LiMg₄InSi (P4/mmm); the RPA on formation and cohesion (on r2SCAN's orbitals); RPA cohesive energy: 2.13 eV atom⁻¹